[r2SCAN+rVV10] NSe3Te4Y8 [R-3m]: average imaginary part of the interband relative permittivity (800–2500 nm) = 24